Task: estimate the DFT-r2SCAN result for Gd4RhCd (F-43m).
Answer: bulk modulus B 58 GPa